Simulation summary

Sc$_3$RhAl$_3$Si$_2$(10$\bar{1}$0) in P$\bar{6}$2m (11.4 Å thick) was studied in GGA-PBEsol, where its vacuum work function equals 3.45 eV.
Within GGA-PBEsol, WPt$_3$Cu$_2$(1 0 1) in P4/mmm (5.4 Å thick) is found to have a vacuum work function of 5.32 eV.
Within LDA, the (100) surface of ScCuB in Cmcm (3.4 Å film) is found to have a vacuum work function of 3.40 eV.
Within GGA-PBEsol, the (110) surface of Pd8AgGa2 in C2/m (3.8 Å film) is found to have a vacuum work function of 4.97 eV.
The (11-20) surface of La4N2O in R-3m (3.6 Å film) was studied in GGA-PBEsol, where its vacuum work function equals 2.75 eV.
Within GGA-PBEsol, SrPd$_5$Bi$_2$(0 0 1) in Immm (17.2 Å thick) is found to have a vacuum work function of 4.25 eV.
Within r²SCAN+SOC, Ti$_2$NbZn(1 0 0) in I4/mmm (3.9 Å thick) is found to have a vacuum work function of 3.92 eV.
Within HSE, Ta$_4$GaGeC$_2$(11$\bar{2}$0) in P$\bar{6}$m2 (7.9 Å thick) is found to have a vacuum work function of 4.07 eV.
Within HSE, RhPdAs(1 0 0) in P4/nmm (3.9 Å thick) is found to have a vacuum work function of 4.78 eV.
The (100) surface of SrCuZnGe2 in P4/nmm (4.3 Å film) was studied in HSE03 (remark: doubtful), where its vacuum work function equals 3.65 eV.
The (100) surface of VRh2Ga in I4/mmm (3.9 Å film) was studied in HISS, where its vacuum work function equals 4.69 eV.
Within HSE, the (110) surface of Ti3MoRu2 in P4/mmm (8.7 Å film) is found to have a vacuum work function of 4.46 eV.
TaNbW$_4$(11$\bar{2}$0) in P$\bar{3}$m1 (9.0 Å thick) was studied in LDA, where its vacuum work function equals 4.54 eV.
The (110) surface of PdNi3B2 in Fmm2 (7.5 Å film) was studied in r²SCAN, where its vacuum work function equals 4.87 eV.
A slab cut parallel to the (100) plane of ScNiC$_2$ (ca. 8 Å thick, outermost nickel exchanged for cobalt) was studied in HISS, where its vacuum work function equals 3.53 eV.
Within r²SCAN, a slab cut parallel to the (010) plane of RhCu$_5$ (ca. 7 Å thick, outermost copper exchanged for nickel) (remark: doubtful) is found to have a vacuum work function of 4.87 eV.
A slab cut parallel to the (0001) plane of Ba (ca. 14 Å thick, outermost barium exchanged for calcium) was studied in HSE, where its vacuum work function equals 2.47 eV.
La$_3$Zn$_2$Al(1 1 0) in P4/mmm (13.0 Å thick) was studied in HISS+SOC, where its vacuum work function equals 3.10 eV.
BaAgSn(1 0 0) in P4/nmm (9.7 Å thick) was studied in BEEF-vdW, where its vacuum work function equals 3.22 eV.
The (001) surface of NiBi2 in Pa-3 (9.7 Å film) was studied in r²SCAN, where its vacuum work function equals 3.98 eV.
YSc$_3$Ni$_4$(10$\bar{1}$0) in R$\bar{3}$m (6.4 Å thick) was studied in HSE, where its vacuum work function equals 3.16 eV.
The (001) surface of AlSn4 in Ccce (9.9 Å film) was studied in EV93, where its vacuum work function equals 3.72 eV.
Within SOGGA, LaCu$_3$P$_2$(1 0 0) in C2/m (19.8 Å thick) is found to have a vacuum work function of 3.53 eV.
Nb$_4$GaGe(1 0 1) in P4/mcc (10.0 Å thick) was studied in GGA-PBEsol, where its vacuum work function equals 4.01 eV.